First-principles data

Q: What does r²SCAN ΔSCF give for a Ta atom (bonded to 5 N at 2.08 to 2.75 Å and 1 Cl at 2.48 Å; bonded to the added Cl; in the electrode's outer plane) at Cl on O's site (2.2 Å into the monoclinic HfO2(001) from the electrode's outer plane) in a stack of monoclinic HfO2(001) slab confined between the (001) faces of two TaN electrodes (remark: atoms' shifts narrowly missed their lab check; one small model of the interface; the stack has a lower, rebuilt form)?
A: The EB^F(Ta 4f, solid) − EB^V(Ta 4f, TaF5 gas) is -11.69 eV and the Ta 4f BE shift vs. the mean BE inside the defect-free electrode is 0.25 eV.